Computed values

Ga$_{2}$O$_{3}$ (amorphous), O atom (bonded to 3 Ga at 1.83 to 1.92 Å), defect-free, melt-quenched sample 2 by r2SCAN meta-GGA (remark: such values missed their lab check; a learned potential made the glass) → C_Q(¹⁷O) 5.20 MHz, quadrupole asymmetry parameter η 0.62
CH$_{2}$CH$_{2}$I on Ru(0001) with 5.9 preadsorbed CH$_{3}$ per nm², simulation cell of 1.02 nm² in the surface plane by optB88-vdW//rev-vdW-DF2 (remark: the same calculation in rev-vdW-DF2 missed its lab check on clean surfaces; an adsorbed state may be short-lived) → formation energy w.r.t. CH$_{4}$(g) + HI(g) + H$_{2}$(g) 0.98 eV
gaseous RuMe(CO)2, name: dicarbonyl(methyl)ruthenium by r2SCAN-D4//ωB97X-D3(BJ) (remark: not checked against measurements) → ionisation energy (vertical) 8.80 eV, adiabatic IE 7.21 eV, vertical electron affinity 1.68 eV, EA_ad 1.98 eV, anion vertical detachment energy 2.16 eV
t-phase ZrO$_{2}$ (P42/nmc) doped with 12.5% Gd (cation-site basis) and 6.25% F (anion-site basis), stress-free, Zr$_{28}$Gd$_{4}$O$_{60}$F$_{4}$ SQS supercell, one configuration by HSE06 hybrid DFT (remark: the same calculation in r2SCAN+rVV10 missed its lab check; the tetragonal cell is distorted, and is tetragonal only on average) → mean static dielectric constant at fixed strain 42.0, minimum principal value of the static relative permittivity tensor at fixed strain 21.3, middle principal static relative permittivity at fixed strain 47.5, ε$_{max}$^S (static, largest principal value) 57.3
amorphous In-Ga-O with In:Ga = 2:1, In atom (bonded to 6 O; 2.38 Å from the defect) at an O vacancy holding two H (charge +2; as one H on metal and a hydroxyl; the missing O was bonded to 4 In; nearest metals In at 2.1 Å, In at 2.2 Å, In at 2.3 Å, In at 2.6 Å and In at 3.6 Å) by r2SCAN meta-GGA (remark: such values missed their lab check, which had only other elements; a learned potential made the glass; the sign means little, as η is near 1) → indium-115 quadrupolar coupling C_Q -127 MHz, quadrupole asymmetry parameter η 0.93
rock salt AlN with Ca on 33.3% of the cation sites and Ta on 16.7% of the cation sites, stress-free, one quasi-random Al24Ca16Ta8N48 cell by DFT-LDA (remark: the same calculation in r2SCAN+rVV10 missed its lab check) → relative energy (wurtzite phase = 0) -7.5 meV per formula unit
bixbyite indium oxide (space group No. 206), yttrium substituting for indium (YIn), In site (6 × O, 2.13–2.23 Å), q = 0 by r2SCAN meta-GGA → average Bader charge of 3 O atoms 2.2 Å from the defect center -1.33 e, average Bader charge of 3 O atoms 2.3 Å from the defect center -1.33 e, average Bader charge of 6 In atoms 3.4 Å from the defect center 1.93 e, average Bader charge of 2 O atoms 3.8 Å from the defect center -1.29 e, In Bader charge (one atom, 3.9 Å from the defect center) 1.93 e, O Bader charge (one atom, 4.8 Å from the defect center) -1.29 e
4H-silicon carbide (space group No. 186), fluorine substituting for carbon (FC), 4H polytype, charge +2, spin 1/2, on the quasi-cubic site of C, about Cs symmetry, nucleus: Si with 4 C at 1.88 to 1.89 Å, 3.14 Å from the atom with the most spin by DD-PBE0 on HSE06 geometries (remark: this charge is never the stable one) → Voronoi atomic spin population ρ 0.018 electrons
gaseous BCl2(NHtBu), name: (tert-butylamino)dichloroborane by B2GP-PLYP-D3(BJ)//ωB97X-D3(BJ) (remark: not checked against measurements; the ion is at best metastable; a dipole-bound anion wouldn't show in this basis) → EA_ad -0.65 eV
InGaZnO$_{4}$ (amorphous), O atom (bonded to 1 In, 1 Ga and 2 Zn; 2.49 Å from the defect) at interstitial H (charge +1; as a hydroxyl; nearest metals Ga at 2.4 Å, Zn at 2.5 Å, Zn at 2.7 Å, Zn at 2.8 Å and Ga at 3.0 Å) by r2SCAN meta-GGA (remark: not checked against measurements; a learned potential made the glass; without the cell's charged background, about 0.2 eV higher per unit of positive charge; with the core hole its sign may differ) → O 1s XPS binding energy shift (initial-state approximation) referenced to the mean of all O sites in the defect-free film -0.07 eV, initial-state contribution to the O 1s binding energy shift, referenced to the same atom with no defect present 0.06 eV
SiH$_{4}$ on the dehydroxylated, siloxane-bridged α-quartz SiO$_{2}$(0001) surface, associative (non-dissociative) adsorption at 0.70 nm⁻² by RPA+rSE@PBEsol//r2SCAN+rVV10 (remark: not checked against measurements) → electronic adsorption energy ΔE$_{ads}$, exothermic negative -0.16 eV
NH$_{2}$/NH-terminated amorphous Si$_{3}$N$_{4}$ (4.3 NH$_{2}$/nm², 4.3 NH/nm²), reaction Mo(C6H6)2 → Mo(C6H6)* + C6H6 at a full inhibitor layer of acetic acid (bound by AcOH + NH2* → C2H3O2* + NH3; 4.3 per nm²), at a gas pressure of 10 Pa, in a 1.16 nm² simulation cell by transition-state theory on r2SCAN+rVV10 (remark: not checked against measurements; from a constrained structure, not a true saddle; its edge-sharing tetrahedra may be unusually reactive; one patch of a glass that a learned potential made; the slab has a lower form; the true top may be higher; with estimated vibrations) → Arrhenius activation energy for reaction from the adsorbed state (250 °C) 1.20 eV, lg(A/s⁻¹) for the forward reaction of the adsorbed reactant, T = 250 °C 12.2, lg(k/s⁻¹) for the reaction starting from the adsorbed state, 250 °C 0.6
monoclinic hafnium oxide (space group No. 14), gold substituting for hafnium (AuHf) by r2SCAN meta-GGA (remark: the spin is unsure) → number of unpaired electrons per defect of charge +1 0.0, number of unpaired electrons per defect of charge -1 0.0, number of unpaired electrons per defect of charge -2 1, number of unpaired electrons per defect of charge -3 0.0, local magnetic moment on the Au atom in charge state -2, within its PAW sphere 0.52 μB
pair of neutral F and La atoms in vacuum, lowest-energy state found, zero impact parameter, as a function of c.m. collision energy by scalar-relativistic PBE0 (remark: not checked against measurements; the basis may hold a barely bound electron too tightly) → minimum approach distance at an energy of 3000 eV 0.3267 Å
an isolated pair of neutral Cl and Hg atoms, lowest electronic state found, spin-unrestricted by scalar-relativistic r2SCAN → 2M_S at R = 0.7 Å 1, 2M_S at R = 0.8 Å 1, 2M_S at R = 0.9 Å 1, 2M_S at R = 1 Å 1, 2M_S at R = 1.1 Å 1, 2M_S at R = 1.2 Å 1
Si substituting for Sc at the coincidence interface of Al3Sc(111) with Ti(0001), most stable site, one solute atom per 0.87 nm², matched at 1:4 surface cells, rotated by 0°, Ti strained by -1.6% and -1.6% by r2SCAN meta-GGA (remark: an idealized interface, with no sites tried inside the Ti) → nearest Ti neighbor distance of the Si solute 2.66 Å, nearest Al neighbor distance of the Si solute 2.83 Å, Voronoi volume V$_{V}$ of solute Si 16.0 Å³
aqueous reaction Zr(OH)$_{3}$-OSi(OH)$_{3}$ + H$_{3}$PO$_{4}$ (Zr–O cleavage, Zr silicate cluster model), 1 M etchant, 3 extra explicit solvent waters, competing path to the lowest found, bond from metal to incoming group forms first by ωB97M-V/C-PCM//B3LYP-D4 (remark: this method missed its lab check; the metal has fewer neighbors than in many solids, so may react far more easily than its film; the metal may hold too few waters; ωB97M-V's barriers on metals are below measured ones; forms with a further bridge, which can be much lower, were left out) → activation free energy at 25 °C (largest rise from the reactants or any earlier minimum) 72.0 kJ mol⁻¹
O-vacancy defect near the interface between Al$_{2}$O$_{3}$ and GaN(0001), GaN(000-1)/a-Al$_{2}$O$_{3}$, N face, interface 2, 1.1 Å into a-Al$_{2}$O$_{3}$, site coordinated by 3 Al by HISS (remark: one site in one model; the defect moves or rebonds away from this site; the same calculation in HSE06 missed its lab check) → effective correlation energy U (negative for negative-U behavior), charge state 0 2.51 eV
a-InGaZnO (In:Ga:Zn = 1:2:1), Ga atom (bonded to 4 O; 2.84 Å from the defect) at an O vacancy (charge +2; the missing O was bonded to 1 In, 2 Ga and 1 Zn; nearest metals Ga at 2.4 Å, Zn at 2.5 Å, In at 2.5 Å, Ga at 2.8 Å and Ga at 3.6 Å) by LAK on r2SCAN geometries (remark: such values missed their lab check; a learned potential made the glass) → C_Q(⁷¹Ga) 17.1 MHz
substitutional S (Ru site, 0.2 Å deep) in Ru/Si-terminated RuSi(110) (CsCl prototype), structural relaxation displaces sulfur from the site by BEEF-vdW on rescaled rev-vdW-DF2 geometries (remark: the same calculation in rev-vdW-DF2 missed its lab check on pure metals) → ΔE for host + H$_{2}$S(g) → host with S replacing one Ru + H$_{2}$(g) + Ru(s) 0.50 eV, E$_{segr}$ from a like site at 4.2 Å depth to this site (negative if exothermic) -3.89 eV
acid hydrolysis of the Si–N bond in SiH$_{2}$(NH$_{2}$)-NHSiH$_{3}$ (a cluster model of H-rich nitride or polysilazane) by H$_{3}$O⁺ in aqueous solution, plus 3 explicit H2O, etchant conc. 1 M, proceeding associatively by r2SCAN-D4/SMD//B3LYP-D4 (remark: this method missed its lab check) → ΔG(separated reactants → reactant complex) at 25 °C -5.9 kJ mol⁻¹, free energy of intermediate 1 (adduct) at 25 °C with respect to the separated reactants -20.2 kJ mol⁻¹, free energy of intermediate 2 (an adduct) with respect to the isolated reactants at 25 °C -13.7 kJ mol⁻¹, free energy of the third activated complex (H transfer) relative to the sum of the individual reactant free energies at 25 °C -9.3 kJ mol⁻¹, Gibbs energy ΔG at 25 °C of the third intermediate (an adduct) referenced to infinitely separated reactants -50.6 kJ mol⁻¹, free energy of the product complex with respect to the isolated reactants at 25 °C -63.3 kJ mol⁻¹
bare Cu(111) slab, surface Cu atom (bonded to 9 Cu, and to Si of the adsorbate; level with the adsorbate-free surface's top heavy atom; Cu-Cu 2.50 to 2.59 Å, Cu-adsorbate Si 2.57 Å) beside reacted SiH3(NiPr2) (split into C6H16NSi (on Cu) and H (on Cu)), areal coverage of 1.14 per square nanometer by RPBE ΔSCF on r2SCAN+rVV10 geometries (remark: its lab check passed, but had no case like this; other products may be lower) → Cu 2p3/2 BE (vs. E$_{F}$, one-point calibration to experiment) 932.75 eV, Cu 2p3/2 chemical shift referenced to the substrate's own Cu 2p3/2 line -0.06 eV
silicon-rich hydrogenated amorphous silicon nitride (SiN:H) with 13% H (modelled as Si52N56H16), reaction Si-N + HF → Si-F + H-N of one molecule with one Si-N bond, at one 1.79 Å bond picked for a low product, with the attacked Si bonded to 3 N and 1 Si, and the leaving N to 3 Si at angles of 111° and 128° to the bond by r2SCAN on r2SCAN+rVV10 geometries (remark: not checked against measurements; the glass is a bond-switching model) → energy of the pre-reaction complex relative to the gas-phase molecule and the bare glass -0.11 eV
B2 ruthenium aluminide (space group No. 221), grain-boundary-free, perfectly rough surfaces (p = 0), orientationally averaged by RPBE + a Boltzmann size-effect model (remark: not checked against measurements; its bulk resistivity comes from a calculation that missed its lab check) → line resistivity at 295 K (5 nm CD, aspect ratio 1) 18.9 uOhm cm, line resistivity at 295 K (10 nm CD, aspect ratio 1) 12.9 uOhm cm, line resistivity at 295 K (20 nm CD, aspect ratio 1) 9.94 uOhm cm, line resistivity at 295 K (50 nm CD, aspect ratio 1) 8.25 uOhm cm
surface reaction AlH(N(CH$_{3}$)$_{3}$)(ads) → Al(N(CH$_{3}$)$_{3}$)(ads) + H(ads) on Ni(111) by harmonic transition-state theory on optB88-vdW//rev-vdW-DF2 (remark: the same calculation in rev-vdW-DF2 missed its lab check on barriers) → log10 of the reverse rate constant in s⁻¹ at 300 °C, per site at unit coverages 11.0
titanium disilicide (TiSi$_{2}$) (space group No. 70), vacancy-assisted tungsten migration, Ti-site substitutional–vacancy pair, vacancy also on the Ti site, a shortest and c longest axis by PBEsol on r2SCAN geometries (remark: the same calculation in r2SCAN missed its lab check) → activation energy of diffusion at a fixed vacancy concentration 5.43 eV
amorphous In-Ga-Zn oxide (In:Ga:Zn = 3:1:2), O atom (bonded to 2 In and 1 Ga; 3.36 Å from the defect) at interstitial H (charge -1; as a hydroxyl; nearest metals Ga at 2.4 Å, In at 2.6 Å, In at 2.7 Å, Zn at 3.3 Å and In at 3.6 Å) by HSE06 on r2SCAN geometries (remark: such values missed their lab check; a learned potential made the glass; it may ionize in a larger cell; metals trap two of the electrons, and in HSE06 such forms are almost never as stable as charge +1) → C_Q(¹⁷O) -4.83 MHz
bare Rh(111), surface Rh atom (bonded to H and 9 Rh; level with the adsorbate-free surface's top heavy atom; one of 6 alike) beside reacted AsH3 (split into As (on Rh) and 3 × H (on Rh)), coverage 1.01 per nm² by r2SCAN+rVV10 (remark: other products may be lower) → bond distance R(Rh–H) 1.85 Å, length of the shortest rhodium–rhodium bond 2.61 Å, largest bond length d(Rh–Rh) 2.74 Å
Cu2O(100) with 5.6 bridging OH per nm² (a model of copper's native oxide), bis(cyclopentadienyl)dimethylhafnium adsorbed, 1.43 nm² cell by r2SCAN+rVV10 → supercell dipole moment change due to adsorption, positive when the positive end points to the vacuum 0.10 e Å, ZPE correction to E$_{ads}$ 0.01 eV, adsorption entropy from harmonic vibrational frequencies at 250 °C and 1 bar -184 J/(mol K)
diamond cubic silicon (space group No. 227), substitutional aluminum dopant next to interstitial chromium (Al$_{\mathrm{Si}}$–Cr$_{\mathrm{i}}$), charge 0, spin 5/2, about C3v symmetry, nucleus: Si with 4 Si at 2.36 Å, 4.53 Å from the atom with the most spin, mean of 3 alike by HSE06 hybrid DFT (remark: the isotropic part lacks core polarization) → ²⁹Si principal hyperfine coupling constant (smallest in magnitude) -2.36 MHz, ²⁹Si principal hyperfine coupling constant (intermediate in magnitude) -2.51 MHz, ²⁹Si principal hyperfine coupling constant of largest magnitude -3.02 MHz
initially bare InP(110), after adsorbing 4.1 H per nm², 1.47 nm² cell by r2SCAN+rVV10 → average Bader charge, before surface modification, on surface In atoms that receive 1 added H 0.87 e, avg. Bader partial charge, surface In carrying 1 added H, after modification 1.01 e, pre-modification average In–P back-bond distance (bonds that remain unbroken) at surface In sites that bind 1 added H 2.512 Å, average backbond length to P after the modification for surface In bound to 1 of the added H (intact backbonds only) 2.568 Å
iridium (Ir) (space group No. 225), free-standing (100) nanofilm (thickness 0.77 nm), 4 layers of atoms, upper face decorated with ordered chlorine adatoms (6.7 nm⁻²), J ∥ [011], T = 300 K by r2SCAN meta-GGA (remark: not checked against measurements) → ballistic conductance per unit width G/W 13.7 G₀/nm, ballistic conductance per unit area 1.38 ×10¹⁵ S/m², ballistic conductance per area normalized to the bulk value 0.689, electrical conductivity normalized to the bulk value for the same constant relaxation time 0.398, fraction of the adsorbate-free film's ballistic conductance along the same lattice direction 0.622